Compound	Symmetry	System	Functional	Remark	Effective mass of electrons [m_e]
ZnCd₄Se₃STe	No. 5	-	DFT-PBEsol	-	0.06
HfLa₂CaO₆	No. 14	-	BEEF-vdW	-	2.66
ZnSnTe₂	No. 186	isolated sheet, 2-layer	rVV10	-	0.34
Al₂Ga₃NP₄	No. 8	-	DFT-PBEsol	-	0.15
silicon diselenide	No. 115	isolated sheet, 1 layer thick	DFT (LDA)	-	0.23
CdK₂Rb₂P₂	No. 166	-	DFT-HSE06	-	0.27
KHI₂	No. 140	-	vdW-DF3-opt1	-	0.80
IrKS₂	No. 166	-	mBEEF	-	0.46
HgCd₂Mg₂SeTe₄	No. 8	-	DFT-PBEsol	-	0.09
TaAu₃Se₃S	No. 160	-	DFT-r2SCAN	-	0.20
Ir₄As₄TeSe₃	No. 146	-	DFT-PBEsol	-	0.65
TiInAgCu₂Se₄	No. 111	-	DFT-HSE06	-	0.90
FrAsSe₃	No. 4	-	DFT-r2SCAN	-	0.73
Mo₅S₇SeTe₂	No. 8	-	r²SCAN+D3(BJ)	-	0.69
IrSbP	No. 14	-	DFT-HSE06	doubtful	1.20
GaY₃Se₆	No. 36	-	DFT-PBEsol	doubtful	0.66
TiZnBaSe₄	No. 125	-	DFT-PBEsol	-	1.13
K4InBr5	I4/m	-	r²SCAN+D4	-	0.52
Sc2Se3	P-3m1	-	DFT (LDA)	-	0.64
SnGeSe₂S₂	No. 1	-	rev-vdW-DF2	doubtful	0.25
Li₂TeCl₆	No. 162	isolated sheet, 3-layer	HISS+SOC	-	1.30
chalcopyrite cadmium silicon phosphide	-	-	vdW-DF2	-	0.10
Sc2TaNbO8	P2	-	SCAN	-	1.97
MnCuCs₂I₅Cl	No. 42	-	DFT-PBEsol	-	0.54
Sr₃BaO₈	No. 71	-	PBEsol+D3	-	0.58
ZnBeTe₂	No. 122	-	DFT-PBEsol	-	0.34
HgK₂Cl₄	No. 12	-	SCAN+rVV10	-	0.50
ZnMgSr₄SbAs₃	No. 8	-	DFT-r2SCAN	-	0.16
Pb₄MgS₄Se	No. 12	-	DFT-PBEsol	-	0.21
Bi₂ScSbTe₆	No. 6	isolated sheet, 1 layer thick	rVV10	doubtful	0.18
CdZn4Se4Te	C2	-	DFT-r2SCAN	-	0.11
AgRbS₃	No. 15	-	DFT-PBEsol	-	0.41